Simulation summary

Calculations on a neutral O vacancy (next to 3 Ir) in MoIr3O8 (space group R-3, No. 148) (relative to the pure elements, supercell of 24 atoms) with revTPSS (remark: doubtful: it includes the strain energy of another functional's geometry) yield a formation energy of 3.5 eV.
With GGA-PBEsol, we obtain for Cr3C2 (space group Cmcm, No. 63) a formation energy of -0.2 eV/atom. Experiment gives Cr3C2 (orthorhombic, Pnma) a formation enthalpy of -87.8 kJ/mol (298 K).
With HISS, we obtain for the (110) facet of Hf2NiC (space group Cmcm, No. 63) (slab thickness = 13.1 Å) a density of states within about 0.2 eV of the Fermi level of 0.365 states/eV per atom.
With GGA-PBEsol, we obtain for a neutral In-on-S antisite (site 4 of 4) in Nb6InS8 (space group P3) (30-atom cell) a density of states within about 0.4 eV of the Fermi level of 0.409 states/eV per atom.
Calculations on a neutral Mn self-interstitial in Na2CdMnCl6 (space group R3, No. 146) (supercell of 30 atoms) with HSE06 hybrid DFT yield a calculated widest gap near the Fermi level of 1.663 eV, a calculated gap between filled and empty levels of 1.663 eV, a net spin moment of the cell of 20 μB and a largest spin moment on one atom of 4.575 μB.
With rVV10, we obtain for O incorporated on the N sublattice (site 1 of 2) in Al4N3P (space group Cmc21, No. 36) (1 of 18 replaced) a net spin moment of the cell of 0.997 μB and a largest spin moment on one atom of 0.067 μB.
With r2SCAN meta-GGA, we obtain for Ge substituting for Ga in HfFeCoGa (space group F-43m) (1 in 8) a substitution energy of 0.3 eV.
With HSE06 hybrid DFT, we obtain for LaPdCuGa (space group R3m, No. 160) a calculated band gap of 0.0 eV.
Calculations on Sn7SiC4Ge4 (space group Cm) with PET-MAD-S 1.6 (machine-learned potential) yield a shear modulus (Hill average) of 44.76 GPa, a Young's modulus (Hill average) of 113.9 GPa, a highest zone-centre vibration of the computed cell of 671.9 cm⁻¹, an energy of mixing from Si2CGe and Sn2CGe in the Pmc21 structure of 4.641 meV/atom, a Poisson's ratio (Hill average) of 0.272 and a Vickers hardness (empirical estimate) of 6.759 GPa.
Calculations on ordered Hf0.75Zr0.25Co (space group R-3m, No. 166) with PBEsol+DMFT yield a largest lasting moment of a d shell in the paramagnet of 0.548 μB and a largest instantaneous moment of a d shell of 1.510 μB.
Calculations on the (100) facet of ordered Ga0.6Al0.4P (space group Imm2, No. 44) (slab thickness = 3.9 Å) with HSE06 hybrid DFT yield a calculated smallest direct gap of 2.837 eV.
With r2SCAN+D3(BJ)-ATM, we obtain for a neutral Ca self-interstitial in Ca6Sn2NF (space group Fm-3m, No. 225) (supercell of 30 atoms) (remark: doubtful: the moment doesn't fit the electron count, so bands are partly filled on this k-mesh) a calculated gap between filled and empty levels of 0.000 eV.
Calculations on the (001) facet of MgV2O6 (space group C2/c, No. 15) (slab thickness = 8.1 Å) with r2SCAN meta-GGA yield a surface energy of 0.9 J/m2.
With HSE06+D3, we obtain for a sheet of SbSeCl (space group R-3m) (1 layer) a cleavage energy of 0.2 J/m2.
With HSE06+D3, we obtain for a 2D sheet of AlGeTe3 (space group P-31m, No. 162) (2L) an ionization energy of 5.7 eV.
Calculations on a neutral O interstitial defect in Ta3AlB8 (space group P6/mmm, No. 191) (relative to the pure elements, supercell of 48 atoms) with GGA-PBEsol (remark: doubtful) yield a formation energy of -0.6 eV.